Q: What does DFT-r2SCAN give for cobalt at the Σ3 (111) coherent twin boundary with a [1-10] tilt axis in fcc iridium (with 1.3 solute atoms per square nanometre) (remark: this method missed its lab check)?
A: The segregation energy from its most stable site in bulk Ir (negative if bound) (most stable site) is -0.11 eV.

Task: estimate the DFT-PBEsol result for boundary diffusion of Th along the commensurate (coincidence) Ir(111)/3C-SiC(111) interface, Si termination (4:3 heterointerface supercell, azimuthal angle 30°, misfit strain of 1.9% and 1.9% accommodated in SiC) (remark: the same calculation in r2SCAN missed its lab check; an idealized interface).
Answer: segregation energy from its most stable site in bulk Ir (negative if bound) -1.79 eV